Simulation summary

## Pb3Si3C2 (space group P3m1, no. 156)
DFT-LDA results
D(E) averaged from about 0.2 eV below to about 0.2 eV above EF: 0.351 states/eV per atom

## Zr2V2GeSi (space group P4mm)
r2SCAN meta-GGA results
D(E) averaged from about 0.2 eV below to about 0.2 eV above EF: 0.432 states/eV per atom